{"compound": "trigonal MnCuLiSe2", "space_group": "No. 156", "method": "r2SCAN", "largest atomic magnetic moment [μB]": 4.14, "saturation magnetization [T]": 0.00, "energy gain of the FM state over the most stable alternative spin configuration [meV per magnetic atom]": -104.5}
{"compound": "trigonal MnAgSbBr6", "space_group": "No. 149", "method": "r2SCAN+U+rVV10", "largest atomic magnetic moment [μB]": 4.55, "saturation magnetization [T]": 0.00, "energy gain of the FM state over the most stable alternative spin configuration [meV per magnetic atom]": -1}
{"compound": "LiMnCoAs", "space_group": "F-43m", "method": "r2SCAN", "largest atomic magnetic moment [μB]": 3.59, "saturation magnetization [T]": 0.97, "abs(P(E_F)) [%]": 100, "energy gain of the FM state over the most stable alternative spin configuration [meV per magnetic atom]": 137}
{"compound": "orthorhombic Ni4Np3Ge4", "space_group": "No. 71", "method": "r2SCAN", "remark": "the magnetic order is undecided", "largest atomic magnetic moment [μB]": 3.55, "saturation magnetization [T]": 0.72, "abs(P(E_F)) [%]": 42, "energy gain of the FM state over the most stable alternative spin configuration [meV per magnetic atom]": 0.6}
{"compound": "orthorhombic MnSrOF4", "space_group": "No. 74", "method": "r2SCAN+U", "largest atomic magnetic moment [μB]": 2.46, "saturation magnetization [T]": 0.00, "energy gain of the FM state over the most stable alternative spin configuration [meV per magnetic atom]": -11.3}
{"compound": "tetragonal Co2La3N3", "space_group": "No. 139", "method": "r2SCAN", "largest atomic magnetic moment [μB]": 1.44, "saturation magnetization [T]": 0.22, "abs(P(E_F)) [%]": 48, "energy gain of the FM state over the most stable alternative spin configuration [meV per magnetic atom]": 5}
{"compound": "tetragonal MoTi2", "space_group": "No. 139", "method": "r2SCAN", "remark": "the magnetic order is undecided", "largest atomic magnetic moment [μB]": 0.36, "saturation magnetization [T]": 0.21, "abs(P(E_F)) [%]": 8, "energy gain of the FM state over the most stable alternative spin configuration [meV per magnetic atom]": 2.8}
{"compound": "AgRuF6", "space_group": "R-3", "method": "r2SCAN", "largest atomic magnetic moment [μB]": 1.61, "saturation magnetization [T]": 0.00, "energy gain of the FM state over the most stable alternative spin configuration [meV per magnetic atom]": -3}